Simulation summary

Crystal	Symmetry	System	Theory	Remark	Result
monoclinic hafnium oxide	P21/c	Ca-Ca pair (Ca_Hf–Ca_Hf)	hybrid DFT (HSE06)	the host may rearrange around Ca_Hf–Ca_Hf(-2)	metastable (2-/3-) level relative to the valence band maximum 2.46 eV; metastable (2-/3-) level's depth below the conduction band minimum 3.22 eV
monoclinic zirconia	-	Al-Ge pair (Al_Zr–Ge_Zr)	hybrid DFT (HSE06)	-	metastable (1-/2-) level relative to the valence band maximum 4.13 eV; metastable (1-/2-) level's depth below the conduction band minimum 1.08 eV; metastable (2-/3-) level relative to the valence band maximum 3.54 eV; metastable (2-/3-) level's depth below the conduction band minimum 1.67 eV
HZO	Pc	Ga-Sc pair (Ga_Hf–Sc_Hf), atomically ordered alloy	DFT (r2SCAN)	the host may rearrange around Ga_Hf–Sc_Hf(0)	metastable (0/1-) level relative to the valence band maximum 0.41 eV
alpha-quartz SiO2	P3221	Hf on Si's site next to a vacancy of O	DFT (r2SCAN)	-	metastable (1+/0) level relative to the valence band maximum 1.78 eV
alpha-Al2O3	R-3c	Ga on Al's site next to Ti on Al's site	hybrid DFT (HSE06)	-	metastable (1-/2-) level relative to the valence band maximum 7.88 eV; metastable (1-/2-) level's depth below the conduction band minimum 0.23 eV; metastable (2-/3-) level relative to the valence band maximum 7.72 eV; metastable (2-/3-) level's depth below the conduction band minimum 0.39 eV